Ru3Pt2Ni (P4/mmm), +1.5% biaxial strain in the (100) plane, other dimensions held by MACE-MPA-0 (machine-learned potential) (remark: without LO-TO splitting) -> highest zone-center phonon frequency 181 cm⁻¹